rev-vdW-DF2 run on TaW2Si6 (C2/m) finished: electronic density of states near the Fermi level (within about 0.4 eV) = 0.220 states/eV per atom